Crystal & Case & Method & Result \\
\hline
reactant complex of the gas-phase reaction Zr(N(CH3)2)4 + cyclo[NHSiH2NHSiH2] → Zr(NHSiH2NHSiH2N(CH3)2)(N(CH3)2)3 & singlet; second reactant: a molecular model of a silazane ring of two Si; surface modeled: silicon nitride & ωB97X-D3(BJ) & d(Si–N) for the bond formed by the reaction 1.82 Å; Si-N MBO (bond formed on reaction) 0.82 \\
fourth intermediate in the aqueous cleavage of the Si-N bond of Si(NH2)3-NHSi(CH3)3 (a cluster model of SiCN) by HF with H3O⁺ & 3 further explicit waters, etchant at 1 mol/L, its parts already together, associative path; at this point: adduct & B3LYP-D4/C-PCM & Si–N distance to the leaving group 1.943 Å \\
the fourth intermediate in the aqueous cleavage of the Si-N bond of Si(NHSiH3)F2-NHSiH3 (a cluster model of silicon nitride) by HF with H3O⁺ & 3 further explicit waters, etchant at 1 mol/L, its parts already together, associative path; at this point: adduct & B3LYP-D4/C-PCM & Si–N distance to the leaving group 1.932 Å; Si–O distance to the incoming group 1.831 Å; entering group–reaction centre–leaving group bond angle 90 deg \\
Si(NHSiH$_3$)F$_2$-NHSiH$_3$ cluster model of silicon nitride at the third transition state of Si–N cleavage by H$_3$PO$_4$(aq) & 3 further explicit waters, etchant at 1 mol/L, associative path; at this point: Si-N breaks & B3LYP-D4/C-PCM & Si–N distance to the leaving group 2.807 Å; unsigned wavenumber of the imaginary mode 63 cm^-1 \\